Within r²SCAN+rVV10, dicobalt hexacarbonyl tert-butylacetylene adsorbed on Si(100)-(2×1), with one F on each dimer atom (undissociated, 0.42 molecules/nm²) is found to have a closest-contact distance between adsorbate O and surface Si atoms not bonded to each other of 3.12 Å, a largest adsorption-induced change in Co-C bond length of -0.026 Å and a largest adsorption-induced change in C-O bond length of 0.010 Å.